Crystal; Space group; Case; Functional; Result
NbSe2Cl2; #2; two-dimensional structure, 2 monolayers; r2SCAN+D3(BJ); cleaving energy 0.3 J m⁻²
CoNiCuSi; #216; Co-site Mn, 1 of 8 replaced; hybrid DFT (HSE06); "D(E) averaged from about 0.4 eV below to about 0.4 eV above EF 0.286 states/eV per atom; spin polarization near the Fermi level -12.05 %"